DFT results

[the study of adsorption in HSE06 (starting from r2SCAN+rVV10's structures)] Rb₂Cu₂ZrTe₄(010) (C222) (remark: at this coverage): HSE06 adsorption energy of H = 1.20 eV
[the study of adsorption in HSE06 (starting from r2SCAN's structures)] ZnGa2GeP4 (I-42m), (102) surface, slab: large: HSE06 adsorption energy of H = -0.39 eV
[the study of adsorption in HSE06 (starting from r2SCAN's structures)] Ni₅Sn₁₂(001) (P4/mmm): HSE06 adsorption energy of H = 0.43 eV
[the study of adsorption in HSE06 (starting from r2SCAN's structures)] YZr3N4 (Pm-3m), (100) surface: HSE06 adsorption energy of H = -0.55 eV, ΔE_ads(OH) at the HSE06 level = -1.73 eV, HSE06 adsorption energy difference E_ads(H) − E_ads(OH) = 1.18 eV
[the study of adsorption in HSE06 (starting from r2SCAN+rVV10's structures)] Nb5SbSe3 (Cm), (10-1) surface (remark: on one of two sides that nearly tie): HSE06 adsorption energy of H = -0.06 eV
[the study of adsorption in HSE06 (starting from r2SCAN+D4's structures)] La₆SiTe₅(011̄4) (P3̄m1): HSE06 adsorption energy of H = -0.35 eV
[the study of adsorption in HSE06 (starting from r2SCAN's structures)] Ga₄Al₂O₉(100) (C2/m) (remark: at this coverage): HSE06 adsorption energy of H = 1.54 eV
[the study of adsorption in HSE06 (starting from r2SCAN's structures)] SrAl₂C₂(011̄1) (P3̄m1), slab: large (remark: at this coverage): HSE06 adsorption energy of H = 0.02 eV
[the study of adsorption in HSE06 (starting from r2SCAN+rVV10's structures)] InGaN₂(100) (Pna2₁), slab: large: HSE06 adsorption energy of H = -1.42 eV
[the study of adsorption in HSE06 (starting from r2SCAN's structures)] TaW₂Ge(001) (P4/nmm): HSE06 adsorption energy of H = 0.07 eV
[the study of adsorption in HSE06 (starting from r2SCAN's structures)] RhPd₂Au₃Be₄(001) (Amm2): HSE06 adsorption energy of H = -0.36 eV
[the study of adsorption in HSE06 (starting from r2SCAN's structures)] Ni₂Pt₄Si₃(001) (I4/mmm): HSE06 adsorption energy of H = -0.43 eV, HSE06 adsorption energy of S = -0.28 eV, HSE06 adsorption energy difference ΔE_H* − ΔE_S* = -0.16 eV
[the study of adsorption in HSE06 (starting from r2SCAN+rVV10's structures)] Ba₃VSe₅(011) (Pnma), slab: large: HSE06 adsorption energy of H = -0.39 eV
[the study of adsorption in HSE06 (starting from r2SCAN's structures)] ZnNb4S8 (P63/mmc), (0001) surface: HSE06 adsorption energy of H = -0.42 eV
[the study of adsorption in HSE06 (starting from r2SCAN's structures)] K₃NaFe₂O₈(001) (C2/c): HSE06 adsorption energy of H = -1.19 eV
[the study of adsorption in HSE06 (starting from r2SCAN's structures)] Hf₃NbSi₆As₂(001) (P1̄): HSE06 adsorption energy of H = -0.09 eV, ΔE_ads(OH) at the HSE06 level = 0.57 eV, HSE06 adsorption energy difference E_ads(H) − E_ads(OH) = -0.66 eV